DFT results

D03 Fe3Ge; DFT-PBEsol; formation energy -0.16 eV/atom
Y3NiSn5 (P-62m); DFT-PBEsol; density of states within about 0.2 eV of the Fermi level 0.596 states/eV per atom
V2CAs2 (R-3m), 2D sheet, 2 layers thick; r2SCAN+D3(BJ); work function 5.18 eV
MnNi2Zn(100) surface (I4/mmm), film thickness 5.6 Å; DFT-r2SCAN; computed band gap 0.00 eV
elpasolite Rb2NaCrF6(110) surface, film thickness 5.9 Å; DFT-HSE06; magnetic moment 0.30 μB/atom
BeAg2SnSe4 (I-42m); HSEsol; computed widest gap near the Fermi level 0.644 eV; computed gap between filled and empty levels 0.644 eV
Ag3Cu (P6_3/mmc); DFT-r2SCAN; lattice constant a 5.658 Å; lattice constant c 4.606 Å; density 10.07 g/cm³; mean distance to the nearest neighbour 2.789 Å; shortest distance between two atoms 2.782 Å
SrAuAs (P-6m2), point defect Zn_Au (site 2 of 2), substituted fraction x = 1/12; DFT-r2SCAN; density of states within about 0.4 eV of the Fermi level 0.190 states/eV per atom
Li2PbF6(11-20) surface (P-31m), film thickness 5.0 Å; HISS; computed band gap 5.68 eV
Nb2Sn2S7Se (P3m1), neutral point defect Va_Nb (next to 3 S and 3 Se), 36 atoms per supercell, pure elements as reference; HSE06+D3(BJ) (remark: doubtful: it includes the strain energy of another functional's geometry); formation energy 4.54 eV
NbFeS5 (P2_1/m), 2D sheet, 1 ML; r2SCAN+rVV10; formation energy -0.74 eV/atom
Co2Pd3Ni4(001) surface (C2/m), film thickness 22.0 Å; DFT-PBEsol; mean distance to the nearest neighbour 2.452 Å; distance between the film's outermost nuclei 20.46 Å; shortest distance between two atoms 2.336 Å